Computed values

When Ba$_4$FeO$_8$Ta (Cmmm) (calculated at 300 K) is calculated with r2SCAN+U, the κ$_L$ ∥ a (within one 100 nm grain) is 3.6 W m⁻¹ K⁻¹, the single-grain lattice thermal conductivity κ$_l$ (b axis, 100 nm grain) is 2.1 W m⁻¹ K⁻¹ and the lattice thermal conductivity κ$_L$ of an individual 100 nm crystallite along the c axis is 3.4 W m⁻¹ K⁻¹.
When O$_6$TeY$_2$ (P2$_1$2$_1$2$_1$) (calculated at 300 K) is calculated with r2SCAN meta-GGA, the κ$_L$ ∥ a (within one 100 nm grain) is 3.0 W m⁻¹ K⁻¹, the single-grain lattice thermal conductivity κ$_l$ (b axis, 100 nm grain) is 2.8 W m⁻¹ K⁻¹ and the lattice thermal conductivity κ$_L$ of an individual 100 nm crystallite along the c axis is 2.8 W m⁻¹ K⁻¹.
We ran r2SCAN+rVV10 on MoSSe (P$\bar{3}$m1) (calculated at 300 K) and found that its κ$_L$ ∥ a (within one 100 nm grain) is 28 W m⁻¹ K⁻¹, its single-grain lattice thermal conductivity κ$_l$ (b axis, 100 nm grain) is 28 W m⁻¹ K⁻¹ and its lattice thermal conductivity κ$_L$ of an individual 100 nm crystallite along the c axis is 0.77 W m⁻¹ K⁻¹.
When CaNi$_2$O$_6$Te (R3) (calculated at 600 K) is calculated with r2SCAN+U, the κ$_L$ ∥ a (within one 100 nm grain) is 2.9 W m⁻¹ K⁻¹, the single-grain lattice thermal conductivity κ$_l$ (b axis, 100 nm grain) is 2.9 W m⁻¹ K⁻¹ and the lattice thermal conductivity κ$_L$ of an individual 100 nm crystallite along the c axis is 2.6 W m⁻¹ K⁻¹.
We ran r2SCAN meta-GGA on α-NaAlO2 (R-3m) (at 300 K) and found that its κ$_L$ ∥ a (within one 100 nm grain) is 22 W m⁻¹ K⁻¹, its single-grain lattice thermal conductivity κ$_l$ (b axis, 100 nm grain) is 22 W m⁻¹ K⁻¹ and its lattice thermal conductivity κ$_L$ of an individual 100 nm crystallite along the c axis is 8.2 W m⁻¹ K⁻¹.
We ran r2SCAN meta-GGA on AlCuGeS$_4$ (I$\bar{4}$) (calculated at 300 K) and found that its κ$_L$ ∥ a (within one 100 nm grain) is 3.2 W m⁻¹ K⁻¹, its single-grain lattice thermal conductivity κ$_l$ (b axis, 100 nm grain) is 3.2 W m⁻¹ K⁻¹ and its lattice thermal conductivity κ$_L$ of an individual 100 nm crystallite along the c axis is 4.5 W m⁻¹ K⁻¹.
We ran r2SCAN meta-GGA on CuGaO$_3$SSr$_2$ (P4/nmm) (calculated at 300 K) and found that its κ$_L$ ∥ a (within one 100 nm grain) is 2.9 W m⁻¹ K⁻¹, its single-grain lattice thermal conductivity κ$_l$ (b axis, 100 nm grain) is 2.9 W m⁻¹ K⁻¹ and its lattice thermal conductivity κ$_L$ of an individual 100 nm crystallite along the c axis is 0.97 W m⁻¹ K⁻¹.
We ran r2SCAN meta-GGA on Nb$_2$O$_5$ (P2$_1$2$_1$2$_1$) (calculated at 300 K) and found that its κ$_L$ ∥ a (within one 100 nm grain) is 2.6 W m⁻¹ K⁻¹, its single-grain lattice thermal conductivity κ$_l$ (b axis, 100 nm grain) is 1.8 W m⁻¹ K⁻¹ and its lattice thermal conductivity κ$_L$ of an individual 100 nm crystallite along the c axis is 2.2 W m⁻¹ K⁻¹.